First-principles data

Cs2MnSnTe4 (Fddd) / r²SCAN+rVV10 / bulk modulus B_0 14 GPa
ZrV₂Te₆ (#12) / r²SCAN+rVV10 / rigidity modulus 17.2 GPa / Young's modulus 43.6 GPa / Poisson's ratio 0.27 / D_calc 6.42 g/cm^3 / bulk modulus (K) 30.2 GPa / Ranganathan–Ostoja-Starzewski anisotropy index 0.97
InGa₇Sb₈ (#216) / HSE06 hybrid DFT / computed band gap E_g 0.62 eV
HfZr₂Al (#123) / r2SCAN meta-GGA / Hf 5d electron count per atom (filled states) 3.0 / centre of gravity of the occupied Hf 5d states with respect to the Fermi energy -1.59 eV / Zr 4d electron count per atom (filled states) 3.2 / centre of gravity of the occupied Zr 4d states with respect to the Fermi energy -1.59 eV / Al 3p electron count per atom (filled states) 2.4 / centre of gravity of the occupied Al 3p states with respect to the Fermi energy -2.38 eV